tetragonal Mg4Sb2O in I4/mmm | r2SCAN meta-GGA | E_form: -1.1 eV/atom